DFT results

## β-UO2(OH)2
r²SCAN+rVV10 results
shear modulus: 18 GPa
modulus of elasticity in tension: 46 GPa